Computed values

rhombohedral CuAl$_5$ (space group R$\bar{3}$c) was studied in EAM (force field), where its Hill-averaged shear modulus G$_H$ equals 32.44 GPa, its E$_{VRH}$ equals 87.02 GPa, its elastic stiffness constant C$_{11}$ equals 149.8 GPa, its elastic stiffness constant C$_{12}$ equals 77.67 GPa, its elastic stiffness constant C$_{13}$ equals 63.01 GPa and its elastic stiffness constant C$_{33}$ equals 123.7 GPa.

Within WC, orthorhombic FePtNi$_2$ (space group Pmmm) is found to have an average DOS within approximately ±0.2 eV of the Fermi level of 1.039 states/eV per atom, an average electron speed at the Fermi level of 2.651 10⁵ m/s, a spin polarisation of the electronic states near the Fermi level of -61.35 % and a largest on-site spin moment of 2.913 μB.

An isolated sheet of Si (silicon) was studied in HSE03 (remark: doubtful), where its work function φ equals 4.65 eV.

Within GW (G₀W₀@PBE), LiC (space group Immm) (+3% uniaxial strain along [001]) is found to have a theoretical energy band gap of 5.38 eV.

hexagonal TaSTe (space group P$\bar{6}$m2) was studied in PBE+rVV10L, where its theoretical energy band gap equals 0.00 eV.

Within r2SCAN+rVV10, rhombohedral ordered Si$_{3.5}$Ge$_{0.5}$C$_3$ (space group R3m) (remark: doubtful: it includes the strain energy of another functional's geometry) is found to have an enthalpy of formation of -0.14 eV/atom.

Within PBE, Hf3ZrO8 (space group P1) (-0.75% biaxial strain in the (001) plane) is found to have a CBM effective mass of 1.79 m₀.

1T-hafnium diselenide (space group P$\bar{3}$m1) (+3% equibiaxial strain in (0001)) was studied in r2SCAN+rVV10 (remark: without LO-TO splitting), where its highest phonon wavenumber at q = 0 (without LO–TO splitting) equals 206 1/cm.